Q: What does PBEsol give for substitutional Ge on the Al site (Ge(Al)) in tetragonal MgZnAl₄O₈ (I4̄m2, #119) (1 of 8 replaced) (remark: doubtful)?
A: The net spin magnetic moment per cell is 0.004 Bohr magnetons and the maximum atom-resolved spin moment is 0.002 Bohr magnetons.

Q: What does PBE+rVV10L give for As substituting for S (site 1 of 2) in 4H-SnS2 (P63mc) (6.25% As) (remark: doubtful)?
A: The net spin magnetic moment per cell is 0.373 Bohr magnetons and the maximum atom-resolved spin moment is 0.092 Bohr magnetons.

Q: What does PBE give for Zn substituting for Al (site 2 of 2) in Ga2AlN2P (Cm) (16.7% Zn) (remark: doubtful)?
A: The net spin magnetic moment per cell is 0.241 Bohr magnetons and the maximum atom-resolved spin moment is 0.017 Bohr magnetons.

Task: estimate the PBEsol result for substitutional P on the S site (P(S)) (next to 1 Zn) in cubic Y₄MgZnS₈ (F4̄3m, #216) (6.25% P substitution).
Answer: net spin magnetic moment per cell 0.998 Bohr magnetons and maximum atom-resolved spin moment 0.281 Bohr magnetons

Task: estimate the HSEsol result for substitutional O on the N site (O(N)) in willemite-II Si₃N₄ (6.25% O substitution) (remark: doubtful).
Answer: net spin magnetic moment per cell 0.000 Bohr magnetons and maximum atom-resolved spin moment 0.000 Bohr magnetons

Q: What does WC give for substitutional Ag on the Mg site (Ag(Mg)) in MgGeO₃ ilmenite (1 of 8 replaced)?
A: The net spin magnetic moment per cell is 1 Bohr magnetons and the maximum atom-resolved spin moment is 0.404 Bohr magnetons.

Task: estimate the PBE result for substitutional As on the S site (As(S)) (site 4 of 4) in monoclinic KCrP₂S₇ (C2, #5) (4.76% As substitution).
Answer: net spin magnetic moment per cell 8 Bohr magnetons and maximum atom-resolved spin moment 2.612 Bohr magnetons

Q: What does PBE0 give for substitutional P on the S site (P(S)) in hexagonal InGaSSe (P6̄m2, #187) (1 of 8 replaced) (remark: doubtful)?
A: The net spin magnetic moment per cell is 0.500 Bohr magnetons and the maximum atom-resolved spin moment is 0.126 Bohr magnetons.

Task: estimate the r2SCAN result for a neutral Cl vacancy (site 2 of 2) in CsRbNi2Cl6 (P-6m2) (30-atom cell).
Answer: net spin magnetic moment per cell 11 Bohr magnetons and maximum atom-resolved spin moment 1.602 Bohr magnetons

Task: estimate the r2SCAN result for a neutral N monovacancy (V(N)) (site 1 of 2) in β-Sn₃N₄ (P6₃/m, #176) (28 atoms/cell) (remark: doubtful).
Answer: net spin magnetic moment per cell 0.185 Bohr magnetons and maximum atom-resolved spin moment 0.020 Bohr magnetons

Q: What does PBE give for substitutional As on the Te site (As(Te)) in a sheet of Al₂TeSe (1 of 9 replaced)?
A: The net spin magnetic moment per cell is 1 Bohr magnetons and the maximum atom-resolved spin moment is 0.177 Bohr magnetons.

Task: estimate the LDA result for Ba substituting for Y (site 2 of 2) in Y2Sc3AlN6 (P3m1) (25% Ba) (remark: doubtful).
Answer: net spin magnetic moment per cell 0.251 Bohr magnetons and maximum atom-resolved spin moment 0.116 Bohr magnetons

Task: estimate the r2SCAN result for substitutional P on the O site (P(O)) (4-fold site) in orthorhombic HfTiZr₂O₈ (Fmm2, #42) (1 of 16 replaced).
Answer: net spin magnetic moment per cell 1 Bohr magnetons and maximum atom-resolved spin moment 0.357 Bohr magnetons

Q: What does vdW-DF give for Zn substituting for Li (site 1 of 3) in Li4MoCrO8 (Amm2) (1 in 8)?
A: The net spin magnetic moment per cell is 1 Bohr magnetons and the maximum atom-resolved spin moment is 0.850 Bohr magnetons.

Task: estimate the PBEsol result for a neutral Li monovacancy (V(Li)) (site 1 of 2) in rhombohedral Li₂ZrTeO₆ (R3, #146) (40 atoms/cell).
Answer: net spin magnetic moment per cell 0.999 Bohr magnetons and maximum atom-resolved spin moment 0.100 Bohr magnetons

Task: estimate the PBE result for substitutional S on the N site (S(N)) (next to 1 Ge and 2 Si) in monoclinic GeSiN₂O (P2₁, #4) (25% S substitution).
Answer: net spin magnetic moment per cell 1 Bohr magnetons and maximum atom-resolved spin moment 0.597 Bohr magnetons

Task: estimate the WC result for a neutral Si monovacancy (V(Si)) (site 3 of 5) in trigonal SnSi₅C₆ (P3m1, #156) (48 atoms/cell).
Answer: net spin magnetic moment per cell 0.095 Bohr magnetons and maximum atom-resolved spin moment 0.063 Bohr magnetons

Task: estimate the r2SCAN result for a neutral Se monovacancy (V(Se)) (site 3 of 4) in trigonal Hf₃TiS₄Se₄ (P3m1, #156) (48 atoms/cell).
Answer: net spin magnetic moment per cell 2 Bohr magnetons and maximum atom-resolved spin moment 0.514 Bohr magnetons

Q: What does LDA give for Sb substituting for Te in ZnHgSTe (Pmm2) (1 in 8) (remark: doubtful)?
A: The net spin magnetic moment per cell is 0.243 Bohr magnetons and the maximum atom-resolved spin moment is 0.079 Bohr magnetons.

Q: What does LDA give for a neutral K interstitial in K2AlF5 (P4/mmm) (32-atom cell) (remark: doubtful)?
A: The net spin magnetic moment per cell is 0.110 Bohr magnetons and the maximum atom-resolved spin moment is 0.002 Bohr magnetons.

Q: What does PBEsol give for substitutional Si on the B site (Si(B)) in a sheet of BN (25% Si substitution)?
A: The net spin magnetic moment per cell is 1 Bohr magnetons and the maximum atom-resolved spin moment is 0.244 Bohr magnetons.

Task: estimate the LDA result for substitutional Sn on the Bi site (Sn(Bi)) (site 1 of 2) in rhombohedral Bi₂GaAlO₆ (R3, #146) (1 of 8 replaced).
Answer: net spin magnetic moment per cell 1 Bohr magnetons and maximum atom-resolved spin moment 0.157 Bohr magnetons

Q: What does PBE give for a neutral Si monovacancy (V(Si)) in orthorhombic GeSiO₄ (C222₁, #20) (24 atoms/cell)?
A: The net spin magnetic moment per cell is 4 Bohr magnetons and the maximum atom-resolved spin moment is 0.970 Bohr magnetons.

Task: estimate the PBEsol result for a neutral H interstitial in YNbO4 (P2/c) (24-atom cell).
Answer: net spin magnetic moment per cell 1 Bohr magnetons

Task: estimate the revTPSS result for a neutral Sb-on-Ga antisite (Sb(Ga)) (site 5 of 5) in trigonal InGa₅As₅Sb (P3m1, #156) (36 atoms/cell) (remark: doubtful).
Answer: net spin magnetic moment per cell 0.255 Bohr magnetons and maximum atom-resolved spin moment 0.029 Bohr magnetons

Q: What does PBEsol give for a neutral In vacancy in InAlO3 (R3c) (40-atom cell)?
A: The net spin magnetic moment per cell is 3 Bohr magnetons and the maximum atom-resolved spin moment is 0.378 Bohr magnetons.

Q: What does PBEsol give for Bi substituting for Mg in MgCdZn2S4 (Amm2) (1 in 4) (remark: doubtful: the moment doesn't fit the electron count, so bands are partly filled on this k-mesh)?
A: The net spin magnetic moment per cell is 0.889 Bohr magnetons and the maximum atom-resolved spin moment is 0.191 Bohr magnetons.

Task: estimate the r2SCAN result for Bi substituting for Mn in MnCr2S4 (I41/amd) (1 in 4).
Answer: net spin magnetic moment per cell 10 Bohr magnetons and maximum atom-resolved spin moment 4.278 Bohr magnetons

Q: What does r2SCAN give for a neutral Al monovacancy (V(Al)) (site 1 of 2) in orthorhombic GaAl₂N₃ (Cmc2₁, #36) (48 atoms/cell)?
A: The net spin magnetic moment per cell is 3 Bohr magnetons and the maximum atom-resolved spin moment is 0.494 Bohr magnetons.

Q: What does mBJ give for substitutional C on the N site (C(N)) (site 5 of 8) in monoclinic GeSi₅N₈ (Pm, #6) (6.25% C substitution)?
A: The net spin magnetic moment per cell is 1 Bohr magnetons and the maximum atom-resolved spin moment is 0.411 Bohr magnetons.

Q: What does PBEsol give for substitutional Cd on the Ga site (Cd(Ga)) (site 2 of 3) in trigonal In₂Ga₃AlN₆ (P3m1, #156) (16.7% Cd substitution) (remark: doubtful)?
A: The net spin magnetic moment per cell is 0.450 Bohr magnetons and the maximum atom-resolved spin moment is 0.280 Bohr magnetons.

Q: What does PBE+D3(BJ) give for a neutral W monovacancy (V(W)) in hexagonal MoWSe₄ (P6̄m2, #187) (24 atoms/cell) (remark: doubtful: the moment doesn't fit the electron count, so bands are partly filled on this k-mesh)?
A: The net spin magnetic moment per cell is 0.750 Bohr magnetons and the maximum atom-resolved spin moment is 0.087 Bohr magnetons.